Calculated properties

| Crystal | Symmetry | System | Functional | Remark | Formation energy [eV/atom] |
|---|---|---|---|---|---|
| cubic Cs2InCrI6 | Fm-3m, #225 | - | LDA | not the ground state; doubtful: it includes the strain energy of another functional's geometry | -1.18 |
| tetragonal NbPd2 | I4/mmm, #139 | - | LDA | doubtful: it includes the strain energy of another functional's geometry | -0.39 |
| chalcopyrite silver indium sulfide | - | - | revTPSS | doubtful: it includes the strain energy of another functional's geometry | -0.34 |
| hexagonal MgCdZnS3 | P63mc, #186 | - | r²SCAN | - | -1.14 |
| tetragonal Ta8SeS3 | I4mm, #107 | - | mBEEF | doubtful: it includes the strain energy of another functional's geometry | -0.49 |
| monoclinic Li2In4Bi2Se3S | C2, #5 | - | BEEF-vdW | doubtful: it includes the strain energy of another functional's geometry | -0.53 |
| tetragonal Cu2MoSe4 | P-42m, #111 | 2D sheet, 1-layer slab | rev-vdW-DF2 | - | -0.22 |
| rhombohedral Ta2CSb2 | R-3m, #166 | 2D sheet, 1-layer slab | optB88-vdW | doubtful: it includes the strain energy of another functional's geometry | -0.24 |